First-principles data

According to r²SCAN ΔSCF on r²SCAN+rVV10 geometries, an O atom (bonded to C) of intact adsorbed CoCp(CO)2 on monoclinic HfO₂ (-111) surface after fluorination (18.3 × 10¹⁴ F atoms/cm²) (coverage 0.76 per nm²) (remark: its lab check passed, but had no case like this; the surface is metastable, as it has a lower form; a bond of the surface opens) has an O 1s BE (vs. E_vac of the adsorbate-free surface, one-point calibration to experiment) of 539.40 eV, an O 1s chemical shift referenced to the substrate's own O 1s line of 1.56 eV, an initial-state term of ΔEB(O 1s) relative to the substrate line of 0.61 eV and a screening component of the substrate-referenced oxygen 1s binding-energy shift of 0.95 eV.